First-principles data

- Bi<sub>3</sub>TaO<sub>7</sub> (space group #2): DFT-r2SCAN n(Bi 6s) per atom summed over filled states 1.7, mean energy of the filled bismuth 6s states measured from the valence band edge -8.22 eV, n(Bi 6p) per atom summed over filled states 1.3, mean energy of the filled bismuth 6p states measured from the valence band edge -3.80 eV, n(Ta 5d) per atom summed over filled states 2.3, mean energy of the filled tantalum 5d states measured from the valence band edge -4.02 eV
- PaBr4F (space group I4/m): r²SCAN+rVV10 n(F 2p) per atom summed over filled states 5.3, mean energy of the filled fluorine 2p states measured from the valence band edge -5.55 eV
- copper(II) molybdate (CuMoO<sub>4</sub>) (space group #2): r²SCAN+U n(Cu 3d) per atom summed over filled states 9.1, mean energy of the filled copper 3d states measured from the valence band edge -3.11 eV, n(Mo 4d) per atom summed over filled states 3.3, mean energy of the filled molybdenum 4d states measured from the valence band edge -4.21 eV, n(O 2p) per atom summed over filled states 4.8, mean energy of the filled oxygen 2p states measured from the valence band edge -2.72 eV
- MnRhAs<sub>2</sub> (space group #164): DFT-r2SCAN n(Mn 3d) per atom summed over filled states 5.5, centre of gravity of the occupied Mn 3d states with respect to the Fermi energy -3.48 eV, n(Rh 4d) per atom summed over filled states 8.3, centre of gravity of the occupied Rh 4d states with respect to the Fermi energy -3.20 eV, n(As 4s) per atom summed over filled states 1.7, centre of gravity of the occupied As 4s states with respect to the Fermi energy -11.62 eV